At the DFT (r2SCAN) level, Sr3Pd2Sn4 (C2/m) shows a 450 nm reflectance of 52 %, a 550 nm reflectance of 57 %, a 633 nm reflectance of 58 % and a 650 nm reflectance of 58 %.
According to DFT (r2SCAN), AcBeThN3 (P21/m) has a Th 5f electron count per atom (filled states) of 0.7, a Th 5f-band center vs. VBM (occupied states) of -1.38 eV, a N 2p electron count per atom (filled states) of 4.0 and a N 2p-band center vs. VBM (occupied states) of -1.85 eV.